Calculated properties

crystal & space group & system & functional & remark & mean electron effective mass [electron masses] \\
\hline
In5YN6 & P2/m, no. 10 & keeping the YSc5N6 lattice & DFT (PBEsol) & - & 0.13 \\
TeMoO6 & I4/m & - & DFT (PBE) & - & 0.32 \\
ZnMg6Se7 & R-3m, no. 166 & - & DFT (PBE) & - & 0.31 \\
AlGaSb2 & Cm, no. 8 & uniaxially strained by +2.4% along [100] & DFT (PBE) & - & 0.05 \\
WMoO6 & P21 & -3% biaxial strain in the (001) plane, other dimensions held & r2SCAN meta-GGA & doubtful & 0.60 \\
cubic Ba2BiTaO6 & Fm-3m & +1.5% uniaxial strain along [001] & DFT (PBE) & - & 0.66 \\
tetragonal Zn3P2 & - & uniaxially strained by -1% along [110] & DFT (PBE) & doubtful: the gap is so narrow that the bands may be inverted & 0.15 \\
W4SeTe7 & P3m1, no. 156 & - & DFT-LDA & doubtful & 0.45 \\
In2TeSe & - & nanosheet, in-plane strain: -1%, biaxial & DFT (PBEsol) & - & 0.41 \\
Cd2HgZnS4 & P3m1 & - & PBE+D3(BJ) & - & 0.09 \\
Ti2SrBaO6 & Cm, no. 8 & - & DFT (PBEsol) & - & 0.76 \\
Mg2Hg2BeTe5 & R3m, no. 160 & - & DFT (PBE) & doubtful: the gap is so narrow that the bands may be inverted & 0.04 \\